Computed values

Crystal & Space group & Case & Functional & net magnetization [μB/atom] \\
\hline
tetragonal ZrFe$_{2}$SrO$_{6}$ & P4/mmm & at 9 GPa & DFT (LDA) & 0.27 \\